| formula | symmetry | functional | result |
|---|---|---|---|
| MoTi2Mg | P4/mmm | DFT (r2SCAN) | electric field gradient (EFG) V_zz at magnesium nuclei -0.80 ×10²¹ V/m²; quadrupole asymmetry parameter for magnesium 0.00; unsigned quadrupole coupling constant (QCC) of Mg 3.85 MHz; max. NQR freq. (Mg) 1.15 MHz; electric field gradient (EFG) V_zz at titanium nuclei 2.54 ×10²¹ V/m²; quadrupole asymmetry parameter for titanium 0.00 |
| AlPdNiLa | R3m | DFT (r2SCAN) | electric field gradient (EFG) V_zz at lanthanum nuclei -12.0 ×10²¹ V/m²; quadrupole asymmetry parameter for lanthanum 0.00; unsigned quadrupole coupling constant (QCC) of La 59.7 MHz; max. NQR freq. (La) 12.8 MHz; electric field gradient (EFG) V_zz at nickel nuclei 3.86 ×10²¹ V/m²; quadrupole asymmetry parameter for nickel 0.00 |
| Ni4SrP2 | Cmmm | DFT (r2SCAN) | electric field gradient (EFG) V_zz at strontium nuclei -4.32 ×10²¹ V/m²; quadrupole asymmetry parameter for strontium 0.11; unsigned quadrupole coupling constant (QCC) of Sr 31.8 MHz; max. NQR freq. (Sr) 5.30 MHz; electric field gradient (EFG) V_zz at phosphorus nuclei 3.02 ×10²¹ V/m²; quadrupole asymmetry parameter for phosphorus 0.08 |
| SrBeNpN3 | P21/m | DFT (r2SCAN) | electric field gradient (EFG) V_zz at strontium nuclei -5.17 ×10²¹ V/m²; quadrupole asymmetry parameter for strontium 0.20; unsigned quadrupole coupling constant (QCC) of Sr 38.1 MHz; max. NQR freq. (Sr) 6.34 MHz; electric field gradient (EFG) V_zz at beryllium nuclei -0.62 ×10²¹ V/m²; quadrupole asymmetry parameter for beryllium 0.13 |
| SnIn4Se7 | Pc | r²SCAN+rVV10 | electric field gradient (EFG) V_zz at tin nuclei -12.7 ×10²¹ V/m²; quadrupole asymmetry parameter for tin 0.50 |
| InRh2Ca8 | C2 | DFT (r2SCAN) | electric field gradient (EFG) V_zz at indium nuclei 5.45 ×10²¹ V/m²; quadrupole asymmetry parameter for indium 0.43; unsigned quadrupole coupling constant (QCC) of In 102 MHz; max. NQR freq. (In) 16.7 MHz |
| Zn5Pt6Sc | Cmmm | DFT (r2SCAN) | electric field gradient (EFG) V_zz at scandium nuclei -2.18 ×10²¹ V/m²; quadrupole asymmetry parameter for scandium 0.15; unsigned quadrupole coupling constant (QCC) of Sc 11.6 MHz; max. NQR freq. (Sc) 2.48 MHz |
| Cu4SrSb2 | R-3m | DFT (r2SCAN) | electric field gradient (EFG) V_zz at strontium nuclei -1.50 ×10²¹ V/m²; quadrupole asymmetry parameter for strontium 0.00; unsigned quadrupole coupling constant (QCC) of Sr 11.0 MHz; max. NQR freq. (Sr) 1.84 MHz |
| SnCdLu | I4/mmm | DFT (r2SCAN) | electric field gradient (EFG) V_zz at lutetium nuclei 5.71 ×10²¹ V/m²; quadrupole asymmetry parameter for lutetium 0.00; unsigned quadrupole coupling constant (QCC) of Lu 482 MHz; max. NQR freq. (Lu) 103 MHz; electric field gradient (EFG) V_zz at cadmium nuclei 3.35 ×10²¹ V/m²; quadrupole asymmetry parameter for cadmium 0.76 |
| KBr·H2O | Pmma | r²SCAN+rVV10 | electric field gradient (EFG) V_zz at potassium nuclei -2.14 ×10²¹ V/m²; quadrupole asymmetry parameter for potassium 0.22; unsigned quadrupole coupling constant (QCC) of K 3.13 MHz; max. NQR freq. (K) 1.57 MHz; electric field gradient (EFG) V_zz at oxygen nuclei -14.2 ×10²¹ V/m²; quadrupole asymmetry parameter for oxygen 0.82 |
| ZnPd5Sb | P4/mmm | DFT (r2SCAN) | electric field gradient (EFG) V_zz at zinc nuclei -0.42 ×10²¹ V/m²; quadrupole asymmetry parameter for zinc 0.00; unsigned quadrupole coupling constant (QCC) of Zn 1.23 MHz; max. NQR freq. (Zn) 0.370 MHz; electric field gradient (EFG) V_zz at antimony nuclei -6.13 ×10²¹ V/m²; quadrupole asymmetry parameter for antimony 0.00 |
| Al4CoB2O10 | P21/c | r²SCAN+U | electric field gradient (EFG) V_zz at cobalt nuclei -9.98 ×10²¹ V/m²; quadrupole asymmetry parameter for cobalt 0.99; unsigned quadrupole coupling constant (QCC) of Co 101 MHz; max. NQR freq. (Co) 19.4 MHz; electric field gradient (EFG) V_zz at boron nuclei 0.42 ×10²¹ V/m²; quadrupole asymmetry parameter for boron 0.80 |
| AlSc2CaO | P4/mmm | DFT (r2SCAN) | electric field gradient (EFG) V_zz at oxygen nuclei -1.77 ×10²¹ V/m²; quadrupole asymmetry parameter for oxygen 0.00; unsigned quadrupole coupling constant (QCC) of O 1.09 MHz; max. NQR freq. (O) 0.328 MHz |
| SrLa6Te8 | Fm-3m | r²SCAN+rVV10 | electric field gradient (EFG) V_zz at strontium nuclei 0.00 ×10²¹ V/m²; electric field gradient (EFG) V_zz at lanthanum nuclei -1.05 ×10²¹ V/m²; quadrupole asymmetry parameter for lanthanum 0.67; unsigned quadrupole coupling constant (QCC) of La 5.25 MHz; max. NQR freq. (La) 1.07 MHz |
| Mg2GaSbN4 | Pmn21 | DFT (r2SCAN) | electric field gradient (EFG) V_zz at magnesium nuclei -0.86 ×10²¹ V/m²; quadrupole asymmetry parameter for magnesium 0.40; unsigned quadrupole coupling constant (QCC) of Mg 4.13 MHz; max. NQR freq. (Mg) 1.20 MHz; electric field gradient (EFG) V_zz at gallium nuclei 1.46 ×10²¹ V/m²; quadrupole asymmetry parameter for gallium 0.33 |
| Ba2AgO2Cl | R-3m | r²SCAN+rVV10 | electric field gradient (EFG) V_zz at oxygen nuclei 8.56 ×10²¹ V/m²; quadrupole asymmetry parameter for oxygen 0.00; unsigned quadrupole coupling constant (QCC) of O 5.30 MHz; max. NQR freq. (O) 1.59 MHz; electric field gradient (EFG) V_zz at chlorine nuclei 0.075 ×10²¹ V/m²; quadrupole asymmetry parameter for chlorine 0.00 |